sapphire (aluminium oxide), C_{O}–C_{O} center, charge -1, spin 1/2, about C1 symmetry, nucleus: O with 4 Al at 1.87 to 1.93 Å, 2.81 Å from the atom with the most spin / r2SCAN on HSE06 geometries / quadrupole coupling eQVzz/h of ¹⁷O: 2.12 MHz / net spin on the atom (in its Voronoi cell): 0.017 electrons
MoCl₅ on hydroxylated bixbyite Y₂O₃(111) with 3.1 bridging OH per nm², coverage 0.52 per nm², reacted: split into MoOCl4 (with O from the surface, on Y) and Cl (on Y), 1 Mo-Cl bond opened / RPBE-D3//r2SCAN+rVV10 (remark: not checked against measurements; other products may be lower) / reactive adsorption energy from the gas (negative if exothermic): -4.20 eV
Nb₄N₃ [I4/mmm, tetragonal], In_{N} center, most favorable crystallographically distinct site, rich conditions limited only by the pure elements or spontaneous vacancies, no other intermetallics or compounds included / RPBE on r2SCAN geometries (remark: not checked against measurements) / solution energy (Nb-rich, In from bulk In): 7.44 eV / solution energy (N-rich, In from bulk In): 9.27 eV
CHCHCH adsorbed on Rh(100) / RPBE//rev-vdW-DF2 (remark: the same calculation in rev-vdW-DF2 missed its lab check) / formation energy (against CH4(g) and H2(g)): 3.37 eV
non-crystalline Ga-Zn oxide of metal composition Ga:Zn = 5:1, O atom (bonded to 3 Ga; 3.65 Å from the defect) at an O vacancy holding two H (charge +2; as one H on metal and a hydroxyl; the missing O was bonded to 3 Ga; nearest metals Ga at 1.6 Å, Ga at 2.6 Å, Ga at 3.0 Å, Ga at 3.3 Å and Ga at 3.3 Å) / r2SCAN meta-GGA (remark: such values missed their lab check; a learned potential made the glass) / quadrupole coupling C_Q of ¹⁷O: 5.15 MHz / field-gradient asymmetry η: 0.56
C6H6 adsorbed on Si/Ti-terminated C54-TiSi2(131) (axes a < b < c) / r2SCAN+rVV10//rev-vdW-DF2 (remark: the same calculation in rev-vdW-DF2 missed its lab check on binding energies) / harmonic free energy of adsorption at 10 Pa (200 °C): -0.20 eV / harmonic free energy of adsorption at 10 Pa (300 °C): 0.06 eV / harmonic free energy of adsorption at 10 Pa (400 °C): 0.31 eV
gaseous BMe2I, name: iododimethylborane / binary-encounter-Bethe (BEB) theory on G0W0 levels//ωB97X-D3(BJ) (remark: not checked against measurements) / electron-impact ionization rate coefficient (Maxwellian electrons, kT = 2 eV): 5.3e-16 m³/s / electron-impact ionization rate coefficient (Maxwellian electrons, kT = 3 eV): 3.9e-15 m³/s / electron-impact ionization rate coefficient (Maxwellian electrons, kT = 5 eV): 2.3e-14 m³/s / electron-impact ionization rate coefficient (Maxwellian electrons, kT = 10 eV): 1.1e-13 m³/s
hafnium mononitride [Fm3̄m, cubic], Hf-site vanadium, chemical potentials bounded by the elemental phases or spontaneous vacancy formation, competing compounds not considered / PBEsol on r2SCAN geometries (remark: not checked against measurements) / solution energy (Hf-rich, V from bulk V): 1.43 eV / solution energy (N-rich, V from bulk V): -0.46 eV
IGZO [P2/m, monoclinic], W_{In}–Mg_{Zn} center, Ga and Zn ordered in rows, charge +1, spin 1, on the In site with 6 O at a mean 2.19 Å, about C1 symmetry, nucleus: In with 6 O at 2.15 to 2.23 Å, 3.32 Å from the atom with the most spin / HSE06 hybrid DFT (remark: sensitive to the k-mesh; the isotropic part lacks core polarization) / principal ¹¹⁵In hyperfine value (smallest in size): 236 MHz / principal ¹¹⁵In hyperfine value (middle in size): 237 MHz / principal ¹¹⁵In hyperfine value (largest in size): 245 MHz
surface reaction CH₃CH₂OH_ads → CH₂CH₂OH_ads + H_ads on Ru(0001) with 2.0 × 10¹⁴ cm⁻² of preadsorbed CH₂CHCHCH₂, supercell area of 1.02 nm² / r2SCAN+rVV10//rev-vdW-DF2 (remark: not checked against measurements) / reaction energy (each species adsorbed separately): -0.25 eV
Br loss from MoBr₃* to give MoBr₂* and Br* on the Si-terminated (101̄1) facet of hexagonal-phase MoSi₂ / harmonic transition-state theory on r2SCAN+rVV10//rev-vdW-DF2 (remark: the same calculation in rev-vdW-DF2 missed its lab check on barriers; the surface itself rearranges) / log10 of the forward rate constant in s⁻¹ (200 °C): 8.6 / log10 of the forward rate constant in s⁻¹ (300 °C): 9.3 / log10 of the forward rate constant in s⁻¹ (400 °C): 9.8 / log10 of the backward rate constant in s⁻¹ (300 °C, per site at unit coverages): 3.9
Si₃N₄/GaN (polar faces), N atom (bonded to 2 Si at 1.73 to 1.74 Å and 1 Ga at 1.88 Å; 0.0 Å from the defect's centre; 1.1 Å into the amorphous Si3N4 from the interface at the Ga face (0001) of GaN) at an N dangling bond (backed by two Si and one Ga) (charge -1; 1.1 Å into the amorphous Si3N4 from the interface at the Ga face (0001) of GaN) in a stack / HSE06 ΔSCF (remark: atoms' shifts narrowly missed their lab check; one small model of the interface) / core-level N 1s binding-energy shift (relative to the same atom without the defect): -2.32 eV
α-gallium(III) nitride, Be_{Ga}–B_{Ga} center, charge 0, Cs symmetry, local vibrational mode: the highest of 11, shared by the defect's Be and B / PBEsol at r2SCAN's lattice / harmonic wavenumber: 796 cm-1
zincblende gallium(III) arsenide, Te_{As}–As_{Ga} center, charge 0, spin 1/2, about C3v symmetry, nucleus: As with 4 Ga at 2.45 to 2.46 Å, 6.15 Å from the atom with the most spin, mean of 6 alike / DD-PBE0 on HSE06 geometries (remark: the isotropic part lacks core polarization) / isotropic ⁷⁵As hyperfine coupling a: 50.2 MHz / axial ⁷⁵As hyperfine coupling b (A∥ = a + 2b): 0.99 MHz
Si(100)-(2×1) with two Br atoms per dimer, one at each end, C atom (in C2H6In; bonded to 3 H and In; one of 2 alike) of reacted InMe3 (split into C2H6BrIn (with Br from the slab, with no bond to the surface) and CH3 (on Si)), coverage 0.85 × 10¹⁴ cm⁻² / r2SCAN on r2SCAN+rVV10 geometries (remark: other products may be lower) / Bader charge of C (ground state): -0.39 e / Bader charge of C (with the core hole, counting its charge): -1.20 e / adsorbate's gain of Bader electrons with the core hole (which overstates the charge transfer): 0.19 / range of the initial-state C 1s shifts over the like atoms (highest less lowest): 0.05 eV
shorted metal-ferroelectric-metal structure of Pca2_1 HfO₂(111) with Ru(0001) as top and bottom electrodes, 6 cation planes thick, hcp Ru strained to fit the film, abrupt single-domain model, polarization counted from cubic fluorite, with 1/2 N added for each outermost cation at its top interface / LDA on r2SCAN+rVV10 geometries (remark: not checked against measurements; such voltages were far off in lab checks, mostly with the wrong sign) / built-in voltage (top electron barrier minus bottom, at zero displacement field): 0.23 V
alpha-quartz silicon dioxide, Naᵢ–Sn_{Si} center, charge state +1 / r2SCAN meta-GGA / Bader charge of Si (mean over 2 atoms 4.0 Å from the defect's centre): 3.25 e
Zn_5/graphene, unreacted adsorbed state / r2SCAN+rVV10 (remark: this method missed its lab check; a larger cell may hold a lower, longer shape) / energy of the heaped or upright form less the flat-lying form: -0.41 eV
clean Cu₂O(111) slab, O atom (bonded to H and C) of intact adsorbed HCOOH, coverage 0.81 × 10¹⁴ cm⁻² / PBEsol ΔSCF on r2SCAN+rVV10 geometries (remark: not checked against measurements; another termination may be more stable; the surface is metastable, as it has a lower form; partly dissociated, with a bond stretched by over 18%; includes a rearrangement of the slab; less sure, as electrons probably drifted into a level that the hole pulls down) / core-level O 1s binding-energy shift (relative to O bonded to H and C in gaseous HCOOH): -2.84 eV
bare Ir(111), N atom (in C8H24N4Ta; bonded to 2 C and Ta; one of 2 alike) of the adsorbed product of the step Ta(NMe2)5 → Ta(NMe2)4* + NMe2*, coverage 0.98 per nm² / r2SCAN ΔSCF on r2SCAN+rVV10 geometries (remark: not checked against measurements; the product may have lower forms; a charge-transfer final state, so the main line may lie higher) / core-level N 1s binding-energy shift (relative to N bonded to 2 C and Ta in gaseous Ta(NMe2)5, a mean over 5 such atoms, after adding the adsorbate-free surface's work function): 0.57 eV / final-state (screening) part of the N 1s shift (relative to N bonded to 2 C and Ta in gaseous Ta(NMe2)5, a mean over 5 such atoms, after adding the adsorbate-free surface's work function): -1.79 eV
HfF₄(100) surface, ligand transfer F* + AlCl3 → Cl* + AlFCl2, which hands Cl to a top Hf atom (originally bonded to 6 F), 1.52 nm² supercell / RPBE//r2SCAN+rVV10 (remark: not checked against measurements) / adsorption energy before reaction (negative if bound): -0.39 eV / reaction energy (from the separated reactants to the separated products): 0.14 eV / reaction energy (from the separated reactants to the adsorbed products, before desorption): -0.25 eV / desorption energy of the gaseous product: 0.39 eV
O vacancy near the interface of monoclinic ZrO₂ with its (001) face on amorphous SiO₂, site with 1 Si and 1 Zr neighbors in amorphous SiO₂, 0.6 Å away from interface 2 / TASK (remark: one site in one model; a metastable level in HSE06; the same calculation in HSE06 missed its lab check) / transition level above valence band of monoclinic ZrO2 (+1/0): 2.81 eV
a shorted capacitor of wurtzite Al0.67Sc0.33N (0001) between Ti-ended TiN(111) electrodes, 8 cation planes thick, ordered alloy with zigzag chains of the rarer cation, rock-salt TiN strained to fit the film, abrupt single-domain model, with 1 N removed and 1 O added for each outermost cation at its top interface, polarized toward the top interface, at the interface that the polarization points toward / r2SCAN+rVV10 (remark: not checked against measurements; the electrode is strained by up to 5.6%) / distance from the film's outermost cations to the electrode's first plane: 2.45 Å / buckling of the electrode's first plane: 0.13 Å / Bader charge of the nearer half of the electrode: 1.20 e/nm² / mean Bader charge of the film's outermost O: -1.66 e / greatest height of the film's O beyond its outermost cations: -0.83 Å
non-crystalline In-Ga oxide of metal composition In:Ga = 3:1, O atom (of those within 4 Å) whose 1s level changes most at an O vacancy (charge +2) / LAK with a full core hole on r2SCAN geometries (remark: such values missed their lab check; a learned potential made the glass; some sites aren't minima in HSE06; some sites include a lasting rearrangement of the glass) / shift of the onset of the O K-edge absorption (relative to the same atom without the defect, mean over 35 sites): -0.18 eV / shift of the onset of the O K-edge absorption (relative to the same atom without the defect, lowest of 35 sites): -0.80 eV / shift of the onset of the O K-edge absorption (relative to the same atom without the defect, highest of 35 sites): 0.61 eV / scatter (1σ) of the shift of the onset of the O K-edge absorption (over 35 sites): 0.33 eV / shift of the onset of the O K-edge absorption (relative to the same atom without the defect, mean over the 7 sites where it's bonded to 2 In and 1 Ga): -0.30 eV / shift of the onset of the O K-edge absorption (relative to the same atom without the defect, mean over the 6 sites where it's bonded to 2 In and 2 Ga): -0.02 eV